Calculated properties

Calculations on Ti2WNi in #225 with DFT (r2SCAN) (remark: without LO-TO splitting) yield a highest zone-center phonon of 280 cm-1. Calculations on ordered WSe0.25S0.75Te in #6 with optB88-vdW yield a hole mass (harmonic mean over directions) of 0.698 m_e and an energy of mixing from WSTe and WSeTe in the R3m structure of -0.635 meV/atom. With DFT-PBEsol, we obtain for MgCuP in #129 a formation energy of -0.45 eV/atom. With r²SCAN+SOC, we obtain for TiAu2Al in P63/mmc a density of states within about 0.2 eV of the Fermi level of 0.641 states/eV per atom. Calculations on HfCrC in #156 with DFT-PBEsol yield a formation energy of -0.29 eV/atom. With DFT (r2SCAN), we obtain for ordered Sn0.25Ge0.125Si0.625 in #111 (+4.5% uniaxial deformation along [110]) a lattice constant a of 5.861 Å, a lattice constant c of 5.680 Å, a density of 3.838 g/cm³, a mean distance to the nearest neighbour of 2.459 Å, a shortest distance from Sn to its first shell of neighbours of 2.568 Å and a longest distance from Sn to its first shell of neighbours of 2.598 Å. With DFT-PBEsol, we obtain for CuSn5 in #65 (using the AgSn5 cell parameters) a calculated band gap of 0.00 eV. With PET-MAD-S 1.6 (machine-learned potential), we obtain for TaNb2Si2 in P4/mbm a volume of 15.8 Å³/atom. With DFT (r2SCAN), we obtain for CuTlTe2 in I-42d (-1% biaxial strain in the (001) plane) a density of states within about 0.2 eV of the Fermi level of 0.073 states/eV per atom, an energy relative to the unstrained cell of 1.029 meV/atom and a mean in-plane stress, positive in tension of -0.537 GPa. With hybrid DFT (HSE06), we obtain for Be2PN3 in #36 (at 2.5 GPa) a calculated smallest direct gap of 6.471 eV. Calculations on Ta5Ni2 in #139 with HISS yield a calculated band gap of 0.00 eV. With r²SCAN+D3(BJ), we obtain for ordered W0.75Mo0.25S0.75Se1.25 in #156 (remark: without LO-TO splitting) a highest zone-center phonon of 422 cm-1. With DFT (r2SCAN), we obtain for ordered Si0.5Ge0.5 in #69 (at 3 GPa) a volume of 21.8 Å³/atom. Calculations on Al2Ni3In in #166 with DFT-PBEsol (remark: without LO-TO splitting) yield a highest zone-center phonon of 385 cm-1. With hybrid DFT (HSE06), we obtain for Al4GeHfO10 in Amm2 (at 10 GPa) (remark: without LO-TO splitting) a highest zone-center phonon of 952 cm-1. Calculations on Na3Au2Br in #123 with hybrid DFT (HSE06) (remark: doubtful: it includes the strain energy of another functional's geometry) yield a formation energy of -0.63 eV/atom.